formula, space group, system, theory, remark, result
monoclinic HfO2, -, "Zr_Hf-N_i complex, charge 0, spin 1/2, about C1 symmetry, nucleus: Hf with 7 O at 2.09 to 2.29 Å and 1 N at 2.18 Å, 2.18 Å from the atom with the most spin", HSE06, this charge is never the stable one, atomic spin population (Voronoi partitioning) -0.003 electrons; Nd↑ − Nd↓ in the atom's PAW sphere -0.005 electrons
4H-SiC, P6_3mc, "Al_Si-Al_Si complex, 4H polytype, charge 0, spin 1, on the quasi-cubic site of Si and the quasi-cubic site of Si, about Cs symmetry, nucleus: C with 2 Si at 1.83 to 1.84 Å and 2 Al at 1.98 to 1.99 Å, with the most spin", r2SCAN on HSE06 geometries, the ground state is unsure; probably depends on the cell's size, atomic spin population (Voronoi partitioning) 0.282 electrons
ordered Hf0.5Zr0.5O2, Pc, "La_Hf-W_Hf complex, polar orthorhombic phase, Hf and Zr in alternate (001) planes, charge -1, spin 1, about C1 symmetry, nucleus: Zr with 7 O at 2.01 to 2.34 Å, 3.44 Å from the atom with the most spin", r2SCAN on HSE06 geometries, -, atomic spin population (Voronoi partitioning) 0.017 electrons
rutile SnO2, P42/mnm, "Al on Sn's site next to Sb on Sn's site, charge +1, spin 1/2, about C1 symmetry, nucleus: Sn with 6 O at 2.03 to 2.22 Å, 2.22 Å from the atom with the most spin, the lower in isotropic coupling's size of 2 such", PBEsol on HSE06 geometries, -, atomic spin population (Voronoi partitioning) -0.005 electrons